A neutral Zn-site vacancy in ordered Cd0.5Zn0.5O in R3m, rhombohedral (28-atom cell) was studied in DFT (PBEsol), where its mean outward shift of the defect site's first shell of neighbours equals 0.386 Å and its largest shift of a host atom equals 0.435 Å.

Within DFT (PBE), a neutral P-site vacancy (site 2 of 3) in Nb6AsP5 in C2, monoclinic (36-atom cell) is found to have a mean outward shift of the defect site's first shell of neighbours of 0.023 Å and a largest shift of a host atom of 0.052 Å.

Within r2SCAN meta-GGA, a neutral Al-site vacancy (site 1 of 7) in W-Al compound WAl4 in P1, triclinic (30-atom cell) is found to have a mean outward shift of the defect site's first shell of neighbours of -0.037 Å and a largest shift of a host atom of 0.259 Å.

A neutral S-site vacancy (site 2 of 7) in Mo2W2S7Te in Cm, monoclinic (24-atom cell) was studied in rVV10, where its mean outward shift of the defect site's first shell of neighbours equals -0.032 Å and its largest shift of a host atom equals 0.044 Å.

Within DFT-LDA, a neutral Nb antisite on the Pt site (5-fold site) in niobium platinum silicide NbPt2Si3 in Pmc21, orthorhombic (24-atom cell) is found to have a mean outward shift of the defect site's first shell of neighbours of 0.093 Å and a largest shift of a host atom of 0.170 Å.

Within DFT (PBE), a neutral Fe vacancy in LuFeVO4 in R3m (28-atom cell) is found to have a mean outward shift of the defect site's first shell of neighbours of 0.228 Å and a largest shift of a host atom of 0.253 Å.

Within DFT (PBEsol), a neutral Ge-on-S antisite in Ge3SSeTe in P3m1 (24-atom cell) is found to have a mean outward shift of the defect site's first shell of neighbours of -0.041 Å and a largest shift of a host atom of 0.084 Å.

A neutral N-site vacancy (next to 4 Al) in ordered Ga0.5Al0.5N in P3m1, trigonal (under +1.6% of biaxial strain in the (0001) plane, 32-atom cell) was studied in DFT (PBEsol), where its mean outward shift of the defect site's first shell of neighbours equals -0.018 Å and its largest shift of a host atom equals 0.093 Å.

Within rVV10, a neutral Se vacancy in Hf2S2SeTe in P3m1 (24-atom cell) is found to have a mean outward shift of the defect site's first shell of neighbours of 0.038 Å and a largest shift of a host atom of 0.044 Å.

Within DFT (PBE), a neutral O vacancy (next to 4 Mg and 2 Zn) in Mg5Zn2O7 in C2/m (42-atom cell) is found to have a mean outward shift of the defect site's first shell of neighbours of -0.047 Å and a largest shift of a host atom of 0.348 Å.

A neutral Ca-site vacancy in calcium magnesium hafnium phosphide CaMgHf2P4 in P4/mmm, tetragonal (32-atom cell) was studied in DFT (PBE), where its mean outward shift of the defect site's first shell of neighbours equals -0.145 Å and its largest shift of a host atom equals 0.196 Å.

A neutral Mo antisite on the W site (next to 6 Te) in MoWS2Te2 in P3m1, trigonal (36-atom cell) was studied in rev-vdW-DF2, where its mean outward shift of the defect site's first shell of neighbours equals -0.008 Å and its largest shift of a host atom equals 0.009 Å.

A neutral In-site vacancy in copper indium aluminum selenide Cu2InAlSe4 in P-3m1, trigonal (32-atom cell) was studied in DFT (PBE), where its mean outward shift of the defect site's first shell of neighbours equals -0.002 Å and its largest shift of a host atom equals 0.627 Å.

Within r2SCAN+D3(BJ), a neutral Mo vacancy (site 2 of 3) in Mo3ReS6Se2 in Cm (24-atom cell) is found to have a mean outward shift of the defect site's first shell of neighbours of -0.021 Å and a largest shift of a host atom of 0.502 Å.

A neutral Cl-site vacancy in Na3ClI2 in P-3m1, trigonal (24-atom cell) was studied in DFT (PBE), where its mean outward shift of the defect site's first shell of neighbours equals 0.049 Å and its largest shift of a host atom equals 0.056 Å.

Within DFT (PBEsol), a neutral Al antisite on the P site in Al2GaPAs2 in P3m1, trigonal (24-atom cell) is found to have a mean outward shift of the defect site's first shell of neighbours of 0.144 Å and a largest shift of a host atom of 0.163 Å.

Within r2SCAN meta-GGA, a neutral Ca vacancy in 6R-CaGe2 in R-3m (24-atom cell) is found to have a mean outward shift of the defect site's first shell of neighbours of -0.023 Å and a largest shift of a host atom of 0.086 Å.

A neutral Mg-site vacancy in tetragonal magnesium fluoride (24-atom cell) was studied in DFT (PBEsol), where its mean outward shift of the defect site's first shell of neighbours equals 0.158 Å and its largest shift of a host atom equals 0.196 Å.

A neutral Si-site vacancy (next to 2 Ge and 2 Si) in ordered Si0.5Ge0.5 in Cm, monoclinic (36-atom cell) was studied in DFT (PBE), where its mean outward shift of the defect site's first shell of neighbours equals -0.160 Å and its largest shift of a host atom equals 0.314 Å.

Within DFT (PBEsol), a neutral Nb vacancy in Ta2NbC3 in I4/mmm (30-atom cell) is found to have a mean outward shift of the defect site's first shell of neighbours of 0.023 Å and a largest shift of a host atom of 0.115 Å.

Within DFT (PBE), a neutral Ag antisite on the Se site in ordered Ag2S0.5Se0.5 in Amm2, orthorhombic (24-atom cell) is found to have a mean outward shift of the defect site's first shell of neighbours of -0.025 Å and a largest shift of a host atom of 0.758 Å.

Within DFT (PBE), a neutral N-site vacancy (site 4 of 4) in titanium niobium nitride Ti5Nb2N7 in C2/m, monoclinic (42-atom cell) is found to have a mean outward shift of the defect site's first shell of neighbours of 0.073 Å and a largest shift of a host atom of 0.096 Å.

A neutral Se-site vacancy in ordered WS1.5Se0.5 in P3m1, trigonal (24-atom cell) was studied in PBE+D3(BJ), where its mean outward shift of the defect site's first shell of neighbours equals -0.063 Å and its largest shift of a host atom equals 0.081 Å.

Within DFT (PBE), a neutral Pt antisite on the Ti site in half-Heusler PtTiGe (24-atom cell) is found to have a mean outward shift of the defect site's first shell of neighbours of 0.045 Å and a largest shift of a host atom of 0.045 Å.

A neutral Nd antisite on the Rh site in neodymium rhodium silicide NdRh2Si2 in I4/mmm, tetragonal (25-atom cell) was studied in DFT (PBEsol), where its mean outward shift of the defect site's first shell of neighbours equals 0.292 Å and its largest shift of a host atom equals 0.298 Å.

Within DFT (PBEsol), a neutral Al vacancy in CoAl in R-3m (32-atom cell) is found to have a mean outward shift of the defect site's first shell of neighbours of -0.079 Å and a largest shift of a host atom of 0.139 Å.

Within DFT (PBE), a neutral Si vacancy (site 2 of 2) in InSi2TaO8 in I-4m2 (36-atom cell) is found to have a mean outward shift of the defect site's first shell of neighbours of 0.083 Å and a largest shift of a host atom of 0.189 Å.

A neutral Ge-site vacancy in ordered Ge0.25Si0.75 in P3m1, trigonal (under -1.5% of biaxial strain in the (0001) plane, 36-atom cell) was studied in DFT (PBE), where its mean outward shift of the defect site's first shell of neighbours equals -0.350 Å and its largest shift of a host atom equals 0.434 Å.

A neutral Rh-site vacancy in Li-Rh compound LiRh in P-6m2, hexagonal (36-atom cell) was studied in DFT (PBEsol), where its mean outward shift of the defect site's first shell of neighbours equals -0.007 Å and its largest shift of a host atom equals 0.051 Å.

A neutral W-site vacancy in Nb2W2AsP3 in Fmm2, orthorhombic (24-atom cell) was studied in DFT (PBEsol), where its mean outward shift of the defect site's first shell of neighbours equals -0.040 Å and its largest shift of a host atom equals 0.173 Å.

A neutral Sb-on-Mg antisite (site 5 of 7) in Mg14SnSb in Amm2 (32-atom cell) was studied in DFT (PBEsol), where its mean outward shift of the defect site's first shell of neighbours equals 0.026 Å and its largest shift of a host atom equals 0.202 Å.

Within DFT (PBE), a neutral Ge-site vacancy (7-fold site) in ordered Pt2Ge1.5Si1.5 in P-6m2, hexagonal (30-atom cell) is found to have a mean outward shift of the defect site's first shell of neighbours of -0.130 Å and a largest shift of a host atom of 0.173 Å.